Calculated properties

Q: What does r2SCAN+rVV10 give for Fe2NiTe2 (space group #72)?
A: The calculated band gap is 0.00 eV.

Task: estimate the rev-vdW-DF2 result for Pd2Te2SeS (space group #156) (remark: doubtful: it includes the strain energy of another functional's geometry).
Answer: formation energy -0.32 eV per atom

Q: What does r2SCAN give for a neutral F vacancy (6-fold site) in Rb2PdF5 (space group P4/mmm) (32-atom cell)?
A: The mean outward shift of the defect site's first shell of neighbours is -0.229 Å and the largest shift of a host atom is 0.229 Å.

Q: What does HSE06 give for a substitutional In impurity at the Ag site (In_{Ag}) (10-fold site) in SrAg8Ga4 (space group #2) (1 in 16)?
A: The density of states within about 0.4 eV of the Fermi level is 0.262 states/eV per atom.

Q: What does M06-SX give for Sn2SiGe3Se12 (space group P1) (remark: doubtful: it includes the strain energy of another functional's geometry)?
A: The energy of mixing from SnGe2Se6 and SnSi2Se6 in the C2/c structure is -0.515 meV/atom.

Task: estimate the PBEsol+DMFT result for a slab cut parallel to the (100) plane of Pt2Pd2Sn (about 9 Å thick ({100} on the underlying tetragonal axes), with Ni for the outermost Pd).
Answer: calculated band gap 0.00 eV

Task: estimate the r2SCAN result for a neutral missing Sc atom (v_{Sc}) in Y5ScAl4 (space group #123) (40-atom cell, from the pure elements).
Answer: formation energy 1.64 eV

Task: estimate the PBEsol result for a neutral missing Sb atom (v_{Sb}) in Ga4NP2Sb (space group #25) (32-atom cell, from the pure elements).
Answer: formation energy -0.12 eV

Q: What does PET-MAD-S 1.6+D3(BJ) (machine-learned potential) give for a 2D sheet of WMoSSe3 (space group #11) (1 layer)?
A: The cleavage energy is 0.43 J/m².

Task: estimate the MACE-MPA-0 (machine-learned potential) result for Sn6GaBi (space group #123).
Answer: formation energy 0.05 eV per atom

Task: estimate the PBEsol result for the (11-20) surface of Y2PTe (space group P63/mmc) (10.1 Å film).
Answer: surface energy 1.20 J/m²

Task: estimate the vdW-DF-cx result for a substitutional Pb impurity at the In site (Pb_{In}) (11-fold site) in ZrPtIn5 (space group #123) (1 in 20).
Answer: density of states within about 0.4 eV of the Fermi level 0.485 states/eV per atom

Q: What does PBEsol give for SrPd2Ga (space group #194)?
A: The elastic constant C33 is 71.91 GPa, the elastic constant C44 is 20.48 GPa, the Poisson's ratio (Hill average) is 0.303, the longitudinal speed of sound in a polycrystal is 3.671 km/s, the transverse speed of sound in a polycrystal is 1.952 km/s and the elastic Debye temperature is 234.7 K.

Q: What does WC give for a neutral Au vacancy (next to 4 Ag and 8 Au) in Au3Ag (space group Cmmm) (32-atom cell, Au-rich) (remark: doubtful: it includes the strain energy of another functional's geometry)?
A: The formation energy is 1.21 eV.

Task: estimate the MS-PBEl result for a substitutional C impurity at the N site (C_{N}) (next to 2 Mg, 3 Nb and 1 Sc) in MgScNb2N4 (space group #10) (1 in 16) (remark: doubtful: it includes the strain energy of another functional's geometry).
Answer: substitution energy 1.32 eV

Q: What does r2SCAN give for a neutral missing Au atom (v_{Au}) in Pt5AuZn2 (space group #55) (32-atom cell, from the pure elements)?
A: The formation energy is 1.10 eV.

Task: estimate the HSE06 result for a slab cut parallel to the (110) plane of W3GeSi5 (about 9 Å thick, with Pt for the outermost Ge).
Answer: work function 4.55 eV

Q: What does r2SCAN+rVV10 give for a neutral Ba-on-Sr antisite (Ba_{Sr}) in BaSr2CrF8 (space group #2) (36-atom cell, from the pure elements)?
A: The formation energy is 0.25 eV.

Q: What does PBEsol give for a neutral missing Zn atom (v_{Zn}) (8-fold site) in Pd4Zn2SnGe (space group #123) (32-atom cell)?
A: The density of states within about 0.4 eV of the Fermi level is 0.427 states/eV per atom.

Q: What does HSE06 give for the (101) surface of Co5GeSi4 (space group P4/m) (9.7 Å film) (remark: doubtful: it includes the strain energy of another functional's geometry)?
A: The surface energy is 1.45 J/m².

Task: estimate the OFR2 result for Ca6CuPtAu (space group #149) (remark: doubtful: it includes the strain energy of another functional's geometry).
Answer: energy of mixing from Ca6Pt2Au and Ca6Cu2Au in the P-31m structure -2.962 meV/atom

Q: What does N12 give for a substitutional Ru impurity at the Li site (Ru_{Li}) in trigonal LiNbO3 (25% Ru)?
A: The calculated widest gap near the Fermi level is 1.512 eV and the calculated gap between filled and empty levels is 0.000 eV.
When undoped LiNbO3 (R3c) is measured, the band gap is 4.0 eV (approximate).

Q: What does r2SCAN give for a substitutional Cu impurity at the Pt site (Cu_{Pt}) (next to 4 Mn and 8 Pt) in YMnPt6 (space group #123) (1 in 24)?
A: The density of states within about 0.4 eV of the Fermi level is 0.663 states/eV per atom, the spin polarisation near the Fermi level is 5.34 % and the largest spin moment on one atom is 4.207 μB.

Q: What does r2SCAN give for a (110) slab of ordered Hf1.5Zr0.5Rh (space group #123) (4.6 Å film)?
A: The work function is 3.89 eV.

Q: What does r2SCAN give for a neutral missing La atom (v_{La}) in LaTa2Ru3 (space group #123) (24-atom cell)?
A: The density of states within about 0.4 eV of the Fermi level is 0.570 states/eV per atom.

Task: estimate the r2SCAN result for a neutral missing Ba atom (v_{Ba}) (next to 3 Ag and 4 Cu) in Ba4Ag3Cu (space group #25) (32-atom cell).
Answer: density of states within about 0.4 eV of the Fermi level 0.707 states/eV per atom

Task: estimate the MACE-MPA-0 (machine-learned potential) result for the (11-20) surface of Na4HgP2 (space group R-3m) (5.0 Å film).
Answer: surface energy 0.37 J/m²

Q: What does r2SCAN+D3(BJ) give for a (10-10) slab of ScAl5N6 (space group #157) (9.6 Å film)?
A: The ionization energy is 6.11 eV.

Task: estimate the N12 result for the (101) surface of YSc4Ir5 (space group P4/mmm) (9.5 Å film) (remark: doubtful).
Answer: work function 3.12 eV

Q: What does r2SCAN+SOC give for a substitutional Ge impurity at the Sn site (Ge_{Sn}) (site 2 of 3) in Ca2AgZn3Sn4 (space group #21) (1 in 12) (remark: doubtful: it includes the strain energy of another functional's geometry)?
A: The substitution energy is 0.05 eV.

Task: estimate the r2SCAN result for TaV4Ga3 (space group Immm).
Answer: volume 14.3 Å³ per atom

Q: What does HSE06 give for Ta2O5 (space group #12)?
A: The bulk modulus is 73 GPa.